gaseous W(C2Me2)(CO)4⁻, doublet, anion of: (2-butyne)tetracarbonyltungsten by ωB97X-D3(BJ) → lowest Hirshfeld spin population among the carbonyl ligands -0.02, maximum Hirshfeld spin on an individual carbonyl ligand 0.32
Mo (Im-3m), vacancy-mediated migration of Ti, substitutional on the Mo site, paired with V_Mo by r²SCAN (remark: not checked against measurements) → barrier to long-range 3D migration 1.43 eV, highest transition-state energy among the impurity hops, referenced to the ground-state impurity–vacancy complex 1.23 eV, vacancy–solute binding energy, positive for attraction -0.06 eV
SiO2(101) surface (α-cristobalite) bearing 4.9 OH/nm² as single silanols, reaction O-H* + AlMe2(OiPr) → O-AlMe(OiPr)* + CH4 (first ligand exchange), A = 1.63 nm² per surface cell by r²SCAN+rVV10 (remark: this method missed its lab check on barriers) → barrier height referenced to the adsorbed state 0.57 eV, ETS relative to separated reactants -1.08 eV, reverse reaction barrier relative to the adsorbed product state 2.29 eV
dissociation of adsorbed SiHI into adsorbed SiH and adsorbed I on the Si-terminated (021) surface of C49-TiSi2 (indexed with a < c < b) by RPBE//rev-vdW-DF2 → energy barrier for the surface reaction from the adsorbed initial state 0.46 eV
w-AlN, V_{N}–O_{N} pair, charge 0, atom: Al with 2 N at 1.92 to 1.93 Å and 1 O at 2.10 Å, 1.8 Å from the defect by r²SCAN ΔSCF (remark: such values missed their lab check, which had only other elements) → binding-energy shift of the Al 2p photoemission peak from its position in the defect-free material -0.29 eV, initial-state contribution to the Al 2p core-level shift relative to the perfect crystal 0.29 eV, core-hole screening component of the aluminum 2p XPS chemical shift vs. the defect-free crystal -0.58 eV
amorphous In-Ga oxide (In:Ga = 3:1), In atom (bonded to 5 O at 2.05 to 2.23 Å), defect-free, quenched sample 3 by LAK on r²SCAN geometries (remark: such values missed their lab check, which had only other elements; a learned potential made the glass) → ¹¹⁵In quadrupole coupling C_Q (eQV_zz/h) 171 MHz
SiO2-on-silicon system with (110) substrate orientation, O atom (bonded to 2 Si at 1.61 to 1.65 Å with an angle of 135°; 3.3 Å from the defect's centre; 0.5 Å into the amorphous SiO2 from the interface) at a Si dangling bond (backed by three Si, a centre of the Pb family) (charge 0; spin moment 1 μB; 1.0 Å into the Si from the interface) in a stack by HSE (remark: one small model of the interface) → q_IAO(O) in the ground state -0.89 e
gaseous TiCl3(OMe), name: trichloro(methoxo)titanium by ωB97M-V//ωB97X-D3(BJ) → Cl 3p contribution to the orbital from which the electron is removed in vertical ionisation 100 %, r.m.s. radius of the orbital that loses an electron on vertical ionisation 2.3 Å